formula, space group, case, theory, calculated band gap [eV]
monoclinic S10 Sn2 Ti2 V1, "C2/m, No. 12", "nanosheet, 2-layer", HSE06+D3(BJ), 0.81